Simulation summary

When the band of the symmetric C-H stretch of CH3 bonded to Si (3 modes per cell) at the reacting site after the step Hf-O-H* + SiMe3(NMe2) → Hf-O-SiMe3* + HNMe2 (earlier: HfCl4 binds at O-H and loses Cl as HCl, then H2O replaces the grafted group's Cl with OH, releasing HCl (three times)) on low-cristobalite SiO2(101) (single-silanol coverage: 4.9 nm⁻²) (1.6 nm² surface cell) is calculated with rev-vdW-DF2 (remark: such values missed their lab check in r2SCAN+rVV10; another conformer than in r2SCAN+rVV10; the product may have lower forms), the harmonic wavenumber (intensity-weighted mean) is 2935 cm-1.